{"formula": "Co2CuPtRu2Si6", "sg": "Pm", "xc": "MACE-MPA-0 (machine-learned potential)", "remark": "doubtful: it relaxed to a cell whose proportions differ from the given one's by over 8%", "Hill shear modulus [GPa]": 27.67, "isotropic Young's modulus in the Voigt–Reuss–Hill (VRH) scheme [GPa]": 77.71, "Poisson's ratio from the Hill-averaged bulk and shear moduli": 0.404, "longitudinal sound velocity vl (polycrystalline) [km/s]": 4.871, "polycrystalline shear wave velocity [km/s]": 1.954, "Debye temperature from elastic wave velocities [K]": 271.7}